| Formula | Functional | Remark | Result |
|---|---|---|---|
| amorphous 51.5Ta2O5·36.4HfO2·12.1SiO2 | r2SCAN with HSE06's shift | a learned potential made the glass | calculated Eg (Tauc) 4.92 eV; n(633 nm) 2.019 |
| a-Ge13As16Se71 | r2SCAN with HSE06's shift | a learned potential made the glass | n(1550 nm) 2.590 |
| amorphous As44Se56 | DFT-r2SCAN | a learned potential made the glass | DC dielectric constant 10.5 |
| amorphous In65Ge22Zn13 oxide | r2SCAN+rVV10 | a learned potential made the glass | material density 6.205 g/cm^3; E 103 GPa; mean cation coordination number 5.24; average bond distance 2.073 Å; energy of formation ΔEf -1.76 eV/atom |
| amorphous Ta50Te50 oxide | r2SCAN+rVV10 | a learned potential made the glass | material density 6.567 g/cm^3; E 75.1 GPa; mean cation coordination number 4.86; average bond distance 1.956 Å; energy of formation ΔEf -2.14 eV/atom |
| a-Si0.51B0.49O1.029N0.484 | r2SCAN with HSE06's shift | a learned potential made the glass | calculated Eg (Tauc) 5.07 eV; n(633 nm) 1.626 |
| amorphous 44ZnO·19In2O3·36.9SnO2 | DFT-r2SCAN | a learned potential made the glass | DC dielectric constant 15.8 |
| amorphous 85.7ZnO·14.3Ga2O3 | DFT-r2SCAN | a learned potential made the glass | DC dielectric constant 12.6 |
| amorphous 71.8SiO2·18.6La2O3·9.6B2O3 | r2SCAN+rVV10 | a learned potential made the glass | material density 3.791 g/cm^3; E 68.2 GPa; mean cation coordination number 4.83; average bond distance 2.008 Å; energy of formation ΔEf -3.16 eV/atom |
| amorphous 83.5La2O3·16.5ZrO2 | DFT-r2SCAN | a learned potential made the glass | DC dielectric constant 26.2 |
| a-Ge11Si25Te64 | r2SCAN with HSE06's shift | a learned potential made the glass | n(1550 nm) 3.385 |
| a-Ge9Si9Te35.3S46.7 | r2SCAN+D3 | a learned potential made the glass | per-atom formation energy -0.188 eV/atom |